R-stacked bilayer WS2 sliding from the AbA BcB to the AbA CaC configuration, at +2% biaxial strain, sites lettered from the bottom, anions in capitals
functional: LDA
remark: not checked against measurements; the LDA lacks long-range dispersion
interlayer binding energy: 12.39 meV/Å^2

R-stacked bilayer MoS2 sliding from the AbA BcB to the AbA CaC configuration, sites lettered from the bottom, anions in capitals
functional: optB86b-vdW
remark: not checked against measurements; sensitive to the choice of valence shells
interlayer binding energy: 25.02 meV/Å^2
sliding activation barrier E_a: 15.43 meV per unit cell
E_barrier/A for interlayer sliding: 1.783 meV/Å^2
maximum shear stress along the interlayer sliding path: 495 MPa

5-layer stack of WSe2 in AbA BcB CbC BaB AcA stacking, sites lettered from the bottom, anions in capitals
functional: r2SCAN+rVV10
remark: not checked against measurements
interlayer binding energy per interface: 22.05 meV/Å^2
change in electrostatic potential from the bottom vacuum to the top vacuum: -144.5 mV
OOP 2D polarization (positive when pointing up): -1.279 pC/m